| Formula | System | Method | Remark | Work function [eV] |
|---|---|---|---|---|
| HfSnTe4 | 2D sheet | HSE06 | doubtful: this k-mesh is coarse for a metal | 5.37 |
| NbZrS2Te2 | 2D sheet, +1.2% biaxial strain in its plane | r2SCAN | - | 4.91 |
| VPS4 | 2D sheet | LDA | - | 5.25 |
| PdNb2S3Se3 | 2D sheet, +2.4% biaxial strain in its plane | PBEsol | doubtful | 5.48 |
| Mo4SSeTe6 | 2D sheet, +3% biaxial strain in its plane | PBEsol | doubtful | 4.86 |
| iron(II) chromate | 2D sheet, -3% uniaxial strain in its plane, at right angles to a shortest lattice vector | PBE+U | doubtful | 7.54 |
| NbSeTe | 2D sheet, on the lattice of ReSeTe | HSE06 | doubtful: this k-mesh is coarse for a metal | 5.05 |
| ordered Hf0.5Ti0.5Te3 | 2D sheet | PBE | doubtful | 4.82 |
| VOBr | sheet, -0.75% biaxial strain in its plane | BLYP | - | 4.84 |
| Zr2MoTiSe8 | sheet | LDA | doubtful | 5.38 |
| titanium diselenide | 2D sheet | r2SCAN | - | 5.41 |
| NbW3Se8 | 2D sheet | PBEsol | - | 5.32 |
| WHfTe4 | 2D sheet, on the lattice of WMoTe4 | revPBE | - | 4.68 |
| CuZnPCl | 2D sheet | PBEsol | doubtful | 5.21 |
| TaMoS4 | sheet | PBEsol | - | 5.98 |
| ordered NbS1.5Te0.5 | 2D sheet | r2SCAN | doubtful | 5.28 |
| PbIn2Te4 | 2D sheet, on the lattice of PbBi2Te4 | PBE | - | 5.33 |
| Ti3SnSe8 | 2D sheet | LDA | doubtful | 5.68 |
| HfMoTe4 | 2D sheet | PBEsol | - | 5.10 |
| NbWS4 | sheet | PBEsol | - | 5.95 |
| VSe2 | sheet, +0.8% biaxial strain in its plane | HSE06 | not the ground state; doubtful: this k-mesh is coarse for a metal | 4.76 |
| TaMoTe4 | 2D sheet | rev-vdW-DF2 | - | 4.96 |
| TiSnS2Se2 | 2D sheet, -0.5% biaxial strain in its plane | LDA | - | 6.04 |
| TiSnSe4 | 2D sheet, +1.5% biaxial strain in its plane | PBE | - | 5.71 |